Computed values

With r2SCAN, we obtain for monoclinic HfO$_2$ in P2$_1$/c a minimum hafnium–oxygen separation r$_{min}$ of 2.03 Å, a Hf–O stretching force constant for the nearest O atom of 7.6 eV/Å², a Hf–O distance to the 2nd nearest O atom of 2.04 Å, a bond-stretching force constant between hafnium and its 2nd closest oxygen atom of 6.7 eV/Å², a hafnium–oxygen separation for the 3rd to 4th closest neighbouring oxygen atoms of 2.13 Å and a Hf–O stretching force constant for the 3rd to 4th nearest O atoms of 4.0 eV/Å². With HSE06, we obtain for Hf on Be's site in wurtzite BeO in P63mc (charge +2) a distance between Hf and its 3 nearest O neighbours of 1.90 Å and a 4th shortest Hf–O interatomic distance of 1.94 Å.